First-principles data

elementary step Mo(CO)2* → Mo(CO)* + CO* on Mo(321) at an N precoverage of 10.8 nm⁻², 1.11 nm² surface supercell / r²SCAN+rVV10//rev-vdW-DF2 (remark: the same calculation in rev-vdW-DF2 missed its lab check on clean surfaces' barriers; the surface itself rearranges; the layer rearranges into a lower form than its reference; the layer has a lower arrangement that the search missed; the layer rearranges into a higher form than its reference, and a lower one may exist; the search may have missed a lower arrangement of the layer; only an estimate, as no saddle converged) / reverse activation barrier from the separately adsorbed products 1.19 eV